Compound; Space group; System; Method; Remark; Result; experiment
brookite (TiO2); -; -; RPBE; -; hole mass (harmonic mean over directions) 1.499 m_e; TiO2 (anatase, I41/amd): hole mass = 0.8 m_e
ordered Si0.5Ge0.5; R3m; -; GFN1-xTB (tight binding); doubtful: the gap is so narrow that the bands may be inverted; hole mass (harmonic mean over directions) 0.169 m_e; -
PbCd2S2Se; P3m1; -; DFT (PBEsol); -; hole mass (harmonic mean over directions) 0.598 m_e; -
LaBiAl2O6; R32; -; PBE+D4; -; hole mass (harmonic mean over directions) 1.819 m_e; -
ordered Ga0.75Al0.25Te0.125Se0.875; P3m1; under biaxial strain of -1% in the (10-10) plane; PBE+D3(BJ); -; "hole mass (harmonic mean over directions) 0.272 m_e; energy relative to the unstrained cell 1.299 meV/atom; mean in-plane stress, positive in tension -0.724 GPa"; -
ZnSnO2; P4mm; -; DFT-LDA; doubtful; hole mass (harmonic mean over directions) 1.042 m_e; -
GaAl4As5; I-4; on the lattice of GaAl4P5; DFT (PBE); -; hole mass (harmonic mean over directions) 0.246 m_e; -
2H-PbI2; -; -3.6% biaxial (0001) strain at constant perpendicular cell length; DFT-LDA; -; hole mass (harmonic mean over directions) 0.405 m_e; -
B2NP; P-4m2; -; WC; -; hole mass (harmonic mean over directions) 0.255 m_e; -
ordered Zn0.5Hg0.5S0.5Se0.5; P3m1; at p = 0.5 GPa; r2SCAN meta-GGA; -; hole mass (harmonic mean over directions) 0.207 m_e; -
ordered Si0.5Ge0.5O2; P1; at p = 2 GPa; DFT (PBEsol); doubtful; hole mass (harmonic mean over directions) 2.931 m_e; -
Pb3TiZr2O9; Cmmm; at p = 12 GPa; r2SCAN+rVV10; doubtful; hole mass (harmonic mean over directions) 0.458 m_e; -